First-principles data

Ba2CuGeSi2 [Pmm2], spin-orbit: if heavy by DFT-r2SCAN → lowest principal value of ρ_e-ph at room temperature from r2SCAN with any correction for spin-orbit interaction 51.65 μΩ-cm, resistivity along the most resistive direction divided by that along the least resistive (r²SCAN, any spin-orbit correction included) 2.77, electrical resistivity due to phonon scattering at 77 K in the Ziman approximation, using r2SCAN with any correction for spin-orbit interaction 14.48 μΩ-cm, d ln ρ_e-ph/dT at room temperature (r2SCAN, SOC-corrected where applicable) 0.358 % per K, Drude relaxation time at room temperature (r2SCAN, with any spin-orbit correction) 8.5 fs, ω_p (r2SCAN + SOC correction, if any) 2.64 eV
La3CS2 [C2/m], spin-orbit: if heavy by DFT-r2SCAN → lowest principal value of ρ_e-ph at room temperature from r2SCAN with any correction for spin-orbit interaction 46.48 μΩ-cm, resistivity along the most resistive direction divided by that along the least resistive (r²SCAN, any spin-orbit correction included) 1.16, electrical resistivity due to phonon scattering at 77 K in the Ziman approximation, using r2SCAN with any correction for spin-orbit interaction 6.95 μΩ-cm, d ln ρ_e-ph/dT at room temperature (r2SCAN, SOC-corrected where applicable) 0.376 % per K, electron momentum relaxation time at room temperature (Drude model) 7.99 fs, r2SCAN plasma frequency 3.54 eV